Computed values

an O vacancy holding one H in amorphous In-Ga-Zn oxide (In:Ga:Zn = 3:1:2), mean over sites by HSE06 (relaxed in HSE06) (remark: a learned potential made the glass; not checked against measurements) -> ΔE_r per H, empty vacancy (charge 0) + H2(g) → filled vacancy (charge +1), Fermi level at the conduction-band minimum, negative = exothermic -0.53 eV, ΔE_r per H, empty vacancy (charge +2) + H2(g) → filled vacancy (charge +1), Fermi level at the conduction-band minimum, negative = exothermic -0.19 eV
polar orthorhombic ZrO2 (space group 29) with cation-site Mg at 9.38% and compensating O vacancies on 4.69% of the O sublattice, zero pressure, single Zr29Mg3O61 SQS realization, uniform (no nucleation or domain walls) switching through the tetragonal phase by PBEsol (remark: not checked against measurements; a more distorted form of the stress-free polar phase is lower) -> ΔE between final and initial polarization states, E_final − E_initial, with dopants kept on their original sites 13.0 meV per formula unit, spontaneous polarisation along c, taken as half the switched charge 41.0 μC/cm2
the gas-phase abstraction AlH(CH3)2 + Cl → AlH(CH2)(CH3) + HCl by transition-state theory with Eckart tunneling on PBE0-D3(BJ)//ωB97X-D3(BJ) (remark: in ωB97M-V at 300 °C it's limited by collisions, so only an upper bound; overstated, as the saddle lies below the reactants; the pair may be trapped as a complex) -> log10(k_∞/cm³ molecule⁻¹ s⁻¹) at 100 °C -9.3, log10(k_∞/cm³ molecule⁻¹ s⁻¹) at 200 °C -9.3, log10(k_∞/cm³ molecule⁻¹ s⁻¹) at 300 °C -9.2, log10(k_∞/cm³ molecule⁻¹ s⁻¹) at 400 °C -9.2
Al(CH3CH(CH2)CH3)F2* → AlF2* + CH3CH(CH2)CH3* on the Al-terminated Al3Ta(110) surface by harmonic transition-state theory on RPBE//rev-vdW-DF2 (remark: an earlier saddle may be higher) -> 200 °C forward rate constant, log10(k/s⁻¹) 1.4, 300 °C forward rate constant, log10(k/s⁻¹) 3.4, 400 °C forward rate constant, log10(k/s⁻¹) 4.8, log10 of the site-normalized backward rate constant in s⁻¹ at unit coverages, 300 °C 8.5, log10 of the reaction probability per gas-surface collision at 300 °C -3.9
densified amorphous SiO2, one triplet O2 molecule, at one cell's bottleneck, in a ring of 9 Si and 9 O atoms, centred 2.08 Å from the nearest atom of the undisturbed glass, closest contact O to O 2.34 Å by r2SCAN+rVV10 (remark: the glass is a bond-switching model; the search can miss sites where the gas takes an electron or reacts; a lower path may be missing) -> jump length across the barrier 8.1 angstrom, maximum displacement of any glass atom between the initial and final states of the hop 0.6 angstrom, E_TS − E(shallower site) for that single hop at coarser settings 0.69 eV, E_m of that single hop from its lower-energy site (coarser settings) 1.57 eV
gaseous SiI(NMe2), name: (dimethylamido)iodosilicon by r2SCAN-D4//ωB97X-D3(BJ) (remark: not checked against measurements) -> vertical ionization energy 8.32 eV, adiabatic ionization energy 7.98 eV, vertical electron affinity 0.27 eV, AEA 0.82 eV, first VDE of the corresponding monoanion 1.59 eV
gaseous NH2Cl, name: chloroamine by ωB97X-D3(BJ) -> ZPE correction 0.728 eV
gaseous Si(NMe2)3(OiPr), name: tris(dimethylamino)(isopropoxy)silane by ωB97M-V//ωB97X-D3(BJ) -> N 2p contribution to the hole orbital after ionisation without geometry relaxation 74 %, H 1s contribution to the hole orbital after ionisation without geometry relaxation 17 %, RMS radius of the vertically ionized orbital 2.2 angstrom